Computed values

Within DD-r2SCAN, Mg(B)–V(N) in BN (space group F-43m) (most stable configuration of each charge state) (remark: not checked against measurements) is found to have a lowest principal value of the elastic dipole tensor for q = +1, E_F = E_VBM (positive = expansive) of 12.1 eV, a median eigenvalue of P_ij for q = +1 and E_F = E_v (positive = lattice expansion) of 23.2 eV and a largest elastic dipole eigenvalue at charge +1, Fermi energy at the valence-band maximum (positive if the lattice expands) of 23.2 eV.

Within DD-r2SCAN, Y(Al)–V(N) in wurtzite AlN (most stable configuration of each charge state) (remark: the spin is unsure; not checked against measurements) is found to have a lowest principal value of the elastic dipole tensor for q = -1, E_F = E_VBM (positive = expansive) of 7.3 eV, a median eigenvalue of P_ij for q = -1 and E_F = E_v (positive = lattice expansion) of 19.0 eV and a largest elastic dipole eigenvalue at charge -1, Fermi energy at the valence-band maximum (positive if the lattice expands) of 23.1 eV.

Mg(Ga)–V(As) in ZB GaAs (most stable configuration of each charge state) was studied in hybrid DFT (HSE06) (remark: the spin is unsure), where its lowest principal value of the elastic dipole tensor for q = -2, E_F = E_VBM (positive = expansive) equals -14.7 eV, its median eigenvalue of P_ij for q = -2 and E_F = E_v (positive = lattice expansion) equals -11.9 eV and its largest elastic dipole eigenvalue at charge -2, Fermi energy at the valence-band maximum (positive if the lattice expands) equals 0.1 eV.

The Fe(i) defect in theta-Al2O3 (ground-state configuration along the migration path) was studied in DFT (r2SCAN) (remark: the supercell may bias an open shell's anisotropy; not checked against measurements), where its lowest principal value of the elastic dipole tensor for q = +1, E_F = E_VBM (positive = expansive) equals 10.1 eV, its median eigenvalue of P_ij for q = +1 and E_F = E_v (positive = lattice expansion) equals 15.5 eV and its largest elastic dipole eigenvalue at charge +1, Fermi energy at the valence-band maximum (positive if the lattice expands) equals 20.9 eV.

Within DFT (r2SCAN), As(Si)–S(C) in 4H-SiC (most stable configuration of each charge state) (remark: the pair may not be bound; not checked against measurements) is found to have a lowest principal value of the elastic dipole tensor for q = +3, E_F = E_VBM (positive = expansive) of 8.3 eV, a median eigenvalue of P_ij for q = +3 and E_F = E_v (positive = lattice expansion) of 22.0 eV and a largest elastic dipole eigenvalue at charge +3, Fermi energy at the valence-band maximum (positive if the lattice expands) of 22.3 eV.

Within DFT (r2SCAN), Sr(Hf)–Ti(Hf) in monoclinic HfO2 (space group P2_1/c) (most stable configuration of each charge state) (remark: not checked against measurements) is found to have a lowest principal value of the elastic dipole tensor for q = -2, E_F = E_VBM (positive = expansive) of 7.3 eV, a median eigenvalue of P_ij for q = -2 and E_F = E_v (positive = lattice expansion) of 12.3 eV and a largest elastic dipole eigenvalue at charge -2, Fermi energy at the valence-band maximum (positive if the lattice expands) of 25.7 eV.

Within DD-r2SCAN, F(N)–Mn(Ga) in wurtzite GaN (space group P6_3mc) (most stable configuration of each charge state) (remark: not checked against measurements) is found to have a lowest principal value of the elastic dipole tensor for q = -1, E_F = E_VBM (positive = expansive) of 4.1 eV, a median eigenvalue of P_ij for q = -1 and E_F = E_v (positive = lattice expansion) of 8.8 eV and a largest elastic dipole eigenvalue at charge -1, Fermi energy at the valence-band maximum (positive if the lattice expands) of 19.2 eV.

Al(Y)–N(O) in bixbyite Y2O3 (most stable configuration of each charge state) was studied in DFT (r2SCAN) (remark: the supercell may bias an open shell's anisotropy; not checked against measurements), where its lowest principal elastic dipole moment at charge 0 (positive sign: defect expands the lattice) equals -12.1 eV, its second-largest principal component of the elastic dipole tensor for charge state 0 (positive if the defect expands the lattice) equals -9.4 eV and its largest eigenvalue of the defect force-dipole tensor at charge 0 (positive when the defect expands the lattice) equals -7.2 eV.

Be on C's site next to Mg on C's site in C (space group Fd-3m) (in its lowest form at each charge) was studied in hybrid DFT (HSE06), where its lowest principal value of the elastic dipole tensor for q = -1, E_F = E_VBM (positive = expansive) equals 20.0 eV, its median eigenvalue of P_ij for q = -1 and E_F = E_v (positive = lattice expansion) equals 32.1 eV and its largest elastic dipole eigenvalue at charge -1, Fermi energy at the valence-band maximum (positive if the lattice expands) equals 42.1 eV.

The Be(i) defect in zinc blende InP (space group F-43m) (ground-state configuration along the migration path) was studied in DFT (PBEsol) (remark: a rival form or path lies close; the same calculation in r2SCAN missed its lab check), where its lowest principal value of the elastic dipole tensor for q = +2, E_F = E_VBM (positive = expansive) equals 3.4 eV, its median eigenvalue of P_ij for q = +2 and E_F = E_v (positive = lattice expansion) equals 3.4 eV and its largest elastic dipole eigenvalue at charge +2, Fermi energy at the valence-band maximum (positive if the lattice expands) equals 7.3 eV.

Tc on Ge's site in rutile GeO2 (space group P42/mnm) (in its lowest form at each charge) was studied in DFT (r2SCAN) (remark: the supercell may bias an open shell's anisotropy; not checked against measurements), where its lowest principal value of the elastic dipole tensor for q = +1, E_F = E_VBM (positive = expansive) equals 5.0 eV, its median eigenvalue of P_ij for q = +1 and E_F = E_v (positive = lattice expansion) equals 7.6 eV and its largest elastic dipole eigenvalue at charge +1, Fermi energy at the valence-band maximum (positive if the lattice expands) equals 11.6 eV.

Within HSEsol, Ca on La's site in rhombohedral LaAlO3 (space group R-3c) (in its lowest form at each charge) (remark: rough, as the host's stress is far from linear; the supercell may bias an open shell's anisotropy; not checked against measurements) is found to have a lowest principal value of the elastic dipole tensor for q = +1, E_F = E_VBM (positive = expansive) of -13.4 eV, a median eigenvalue of P_ij for q = +1 and E_F = E_v (positive = lattice expansion) of 1.8 eV and a largest elastic dipole eigenvalue at charge +1, Fermi energy at the valence-band maximum (positive if the lattice expands) of 5.8 eV.

Within DFT (r2SCAN), Zn(Si)–F(i) in diamond cubic Si (most stable configuration of each charge state) is found to have a lowest principal value of the elastic dipole tensor for q = -1, E_F = E_VBM (positive = expansive) of 5.4 eV, a median eigenvalue of P_ij for q = -1 and E_F = E_v (positive = lattice expansion) of 6.0 eV and a largest elastic dipole eigenvalue at charge -1, Fermi energy at the valence-band maximum (positive if the lattice expands) of 15.1 eV.

P(Si)–S(O) in alpha-quartz SiO2 (space group P3_221) (most stable configuration of each charge state) was studied in DD-r2SCAN (remark: the pair may not be bound; the supercell may bias an open shell's anisotropy; not checked against measurements), where its lowest principal value of the elastic dipole tensor for q = +2, E_F = E_VBM (positive = expansive) equals -3.5 eV, its median eigenvalue of P_ij for q = +2 and E_F = E_v (positive = lattice expansion) equals -1.6 eV and its largest elastic dipole eigenvalue at charge +2, Fermi energy at the valence-band maximum (positive if the lattice expands) equals 5.0 eV.

The Sn(i) defect in CaF2 (space group Fm-3m) (ground-state configuration along the migration path) was studied in DD-r2SCAN (remark: depends on the cell's size; a rival form or path lies close; not checked against measurements), where its lowest principal elastic dipole moment at charge 0 (positive sign: defect expands the lattice) equals 17.1 eV, its second-largest principal component of the elastic dipole tensor for charge state 0 (positive if the defect expands the lattice) equals 18.4 eV and its largest eigenvalue of the defect force-dipole tensor at charge 0 (positive when the defect expands the lattice) equals 21.7 eV.

Sc(Hf)–V(O) in ordered Hf0.5Zr0.5O2 (space group Pc) (ordered alloy, lowest-energy configuration for each charge state) was studied in DD-r2SCAN (remark: the supercell may bias an open shell's anisotropy; not checked against measurements), where its lowest principal elastic dipole moment at charge 0 (positive sign: defect expands the lattice) equals -3.6 eV, its second-largest principal component of the elastic dipole tensor for charge state 0 (positive if the defect expands the lattice) equals 0.1 eV and its largest eigenvalue of the defect force-dipole tensor at charge 0 (positive when the defect expands the lattice) equals 1.9 eV.

Within DFT (r2SCAN), Ge(Sn)–V(Sn) in rutile SnO2 (ground-state configuration along the migration path) (remark: depends on the cell's size; a rival form or path lies close; not checked against measurements) is found to have a lowest principal value of the elastic dipole tensor for q = -4, E_F = E_VBM (positive = expansive) of 2.2 eV, a median eigenvalue of P_ij for q = -4 and E_F = E_v (positive = lattice expansion) of 2.2 eV and a largest elastic dipole eigenvalue at charge -4, Fermi energy at the valence-band maximum (positive if the lattice expands) of 3.0 eV.

Mg on Zr's site next to Nb on Zr's site in monoclinic ZrO2 (space group P21/c) (in its lowest form at each charge) was studied in DD-r2SCAN (remark: the supercell may bias an open shell's anisotropy; not checked against measurements), where its lowest principal value of the elastic dipole tensor for q = -2, E_F = E_VBM (positive = expansive) equals -7.3 eV, its median eigenvalue of P_ij for q = -2 and E_F = E_v (positive = lattice expansion) equals -2.9 eV and its largest elastic dipole eigenvalue at charge -2, Fermi energy at the valence-band maximum (positive if the lattice expands) equals 4.5 eV.

Within HSEsol, Ca(Ga)–Mg(Ga) in monoclinic Ga2O3 (most stable configuration of each charge state) (remark: the pair may not be bound; not checked against measurements) is found to have a lowest principal value of the elastic dipole tensor for q = -2, E_F = E_VBM (positive = expansive) of 16.6 eV, a median eigenvalue of P_ij for q = -2 and E_F = E_v (positive = lattice expansion) of 18.2 eV and a largest elastic dipole eigenvalue at charge -2, Fermi energy at the valence-band maximum (positive if the lattice expands) of 22.0 eV.